First-principles data

When the manganese cobalt boride MnCoB (Fmmm) is calculated with r2SCAN, the bulk modulus K is 201 GPa.
We ran r²SCAN+U on Li2FeF4 (Fdd2) and found that its shear modulus is 25 GPa and its Young's modulus E is 67 GPa.
When AlSbO₄ (aluminum antimonate) (P-42₁m) is calculated with r2SCAN, the ρ is 5.76 g/cm3, the energy above the convex hull of competing phases is -106 meV per atom and the cohesive energy is 5.23 eV atom⁻¹.
We ran r²SCAN+U on the manganese vanadium oxide MnVO₃ (Pnma) and found that its shear modulus is 41 GPa and its Young's modulus E is 109 GPa.